Within r2SCAN meta-GGA, monoclinic Bi4 Pt3 (C2/m) is found to have a R at λ = 450 nm of 57 %, a R at λ = 550 nm of 65 %, a R at λ = 633 nm of 68 % and a R at λ = 650 nm of 69 %.
Within r²SCAN + SOC, monoclinic F2 H5 In1 N2 (P2_1/c) is found to have a spin-splitting energy ΔE (VB) of 0.00 meV, a spin-splitting coefficient α_VB of 0.00 eV Å, a conduction-band spin splitting Δ_c of 0.00 meV and a spin-splitting coefficient α_CB of 0.00 eV Å.
cubic As12 Fe4 Th1 (Im-3) was studied in r2SCAN meta-GGA, where its E_f equals -0.3 eV atom⁻¹.
Within r2SCAN meta-GGA, cubic H3 Pu1 Rh1 (Pm-3m) is found to have an atomic volume of 10 A^3/atom.
hexagonal Cu1 Ga1 Ti1 (P6_3/mmc) was studied in r2SCAN meta-GGA, where its maximum ρλ over the transport axes equals 26.9 ×10⁻¹⁶ Ω m².
Pd8Al2Si (C2/m) was studied in r2SCAN meta-GGA, where its C11 equals 178 GPa, its C12 equals 139 GPa, its C13 equals 141 GPa, its C22 equals 248 GPa, its C23 equals 142 GPa and its C33 equals 232 GPa.
Within r²SCAN+U, rhombohedral Li8 O6 Pu1 (R-3) is found to have an E_f of -2.3 eV atom⁻¹.
Within r2SCAN meta-GGA, monoclinic B1 Ir2 La2 Si2 (C2/m) is found to have an average partial charge on lanthanum by Bader partitioning of 1.54 e, an average partial charge on iridium by Bader partitioning of -1.71 e, an average partial charge on silicon by Bader partitioning of 0.20 e and an average partial charge on boron by Bader partitioning of -0.07 e.
Within r2SCAN meta-GGA, monoclinic Ba2 Cd1 O6 Pu1 (P2_1/c) is found to have a Pu–O nearest-neighbor distance of 2.06 Å, a Cd–O nearest-neighbor distance of 2.28 Å and a Ba–O nearest-neighbor distance of 2.70 Å.
Within HSE06 hybrid DFT, orthorhombic Co1 Cs2 O4 Zn1 (Fddd) is found to have a theoretical direct band gap of 3.03 eV.
Within r2SCAN meta-GGA, cubic Hf1 Ir1 Ni4 (F-43m) (remark: metallic, and in good metals electrons carry most of the heat) is found to have a Pugh ratio (K/G) of 2.00, a v_l of 5.40 km/s, a transverse sound velocity of 2.96 km/s, an average sound speed v_avg of 3.30 km/s, a Θ_D of 424 K and a minimum lattice thermal conductivity κ_min of 1.2 W m-1 K-1.
tetragonal Br7 Cs2 Rb1 Sn2 (I4/mmm) was studied in HSE06 hybrid DFT, where its theoretical E_g equals 1.3 eV.
Within r2SCAN meta-GGA, KNa2Hg4 (I4/mmm) is found to have an average partial charge on potassium by Bader partitioning of 0.77 e, an average partial charge on sodium by Bader partitioning of 0.77 e and an average partial charge on mercury by Bader partitioning of -0.58 e.
monoclinic Ag3 Ge1 S2 Se2 (C2) was studied in r2SCAN meta-GGA, where its Fermi-level DOS projected onto Ag 4d orbitals (per eV per Ag atom) equals 0.62, its Fermi-level DOS projected onto Ge 4s orbitals (per eV per Ge atom) equals 0.009, its Fermi-level DOS projected onto Ge 4p orbitals (per eV per Ge atom) equals 0.045, its Fermi-level DOS projected onto Se 4p orbitals (per eV per Se atom) equals 1.53 and its Fermi-level DOS projected onto S 3p orbitals (per eV per S atom) equals 1.05.
Within r2SCAN meta-GGA, monoclinic Nb1 Si4 W1 (C2/m) is found to have a bulk modulus of 205 GPa.
orthorhombic Ba2 Si1 Zn5 (Cmcm) was studied in r2SCAN meta-GGA, where its electric field gradient (EFG) V_zz at silicon nuclei equals -1.71 ×10²¹ V/m² and its silicon electric field gradient (EFG) asymmetry parameter equals 0.36.
monoclinic Mn4 Ni1 O8 (C2/m) was studied in r2SCAN meta-GGA, where its mean local plus induced spin moment per Ni atom equals 1.79 μ_B.
rhombohedral Ag1 La1 O2 (R-3m) was studied in r2SCAN meta-GGA, where its C11 equals 151 GPa, its C12 equals 63.5 GPa, its C13 equals 69.7 GPa, its C33 equals 191 GPa, its C44 equals 7.6 GPa and its C14 equals -1.8 GPa.
Within r²SCAN+rVV10, triclinic Cl8 Cs1 Np1 Pb2 (P-1) is found to have a magnitude of the spin contribution to the neptunium magnetic moment in the presence of SOC of 3.53 μ_B and a total spin moment M_spin with spin–orbit coupling (SOC) of 3.88 μB per formula unit.
orthorhombic Au3 Nb1 Se2 Te2 (Cmm2) was studied in r²SCAN+rVV10, where its m_h* (∥ a) equals 0.26 m_0, its m_h* along c equals 0.44 m_0 and its hole mass along the b-axis equals 0.66 m_0.
Within r²SCAN+rVV10, monoclinic C2H4CdCl2N4 (P2_1/c) is found to have a m_h* (14° from c*) of 6.5 m_0, an effective mass of holes at 14° to the a-axis of 10 m_0 and a hole mass along the b-axis of 12 m_0.
Within r2SCAN meta-GGA, YNi4Ga (P-6m2) is found to have an electron occupation of the 4p subshell per gallium atom of 2.6 and a mean energy of the filled gallium 4p states measured from the Fermi level of -3.56 eV.
Cs2ZnHfS4 (Fddd) was studied in r2SCAN meta-GGA, where its non-SOC r2SCAN band gap equals 3.67 eV.
Within r²SCAN + SOC, C4H7K3O12P2 (P-1) is found to have a spin-splitting energy ΔE (VB) of 0.00 meV, a spin-splitting coefficient α_VB of 0.00 eV Å, a conduction-band spin splitting Δ_c of 0.00 meV and a spin-splitting coefficient α_CB of 0.00 eV Å.